First-principles data

| compound | symmetry | functional | remark | magnetic moment per atom [μB/atom] |
|---|---|---|---|---|
| GaGd3N | Pm-3m | DFT-r2SCAN | the magnetic order is undecided | 4.37 |
| Zn2SnSiP4 | I-4 | DFT-r2SCAN | - | 0.00 |
| KPt3Si | P6/mmm | DFT-r2SCAN | - | 0.00 |
| α-B6O | - | r2SCAN+rVV10 | - | 0.00 |
| Sn16Zn15CuSb32 | P-4 | HSEsol | - | 0.00 |
| Rb2AgNbTe4 | Fddd | r2SCAN+rVV10 | - | 0.00 |
| AgGaSe2 | P-4m2 | HSE06+D3 | - | 0.00 |
| Mg8O9 | R-3m | DFT-r2SCAN | - | 0.00 |
| Au2Y3 | P4/mbm | DFT-r2SCAN | - | 0.00 |
| Pd2ScSi | Pnma | DFT-r2SCAN | - | 0.00 |
| Fe2B2O5 | P-1 | r2SCAN+U | - | 0.00 |
| Sc6Se5S | C2/m | DFT-r2SCAN | - | 0.00 |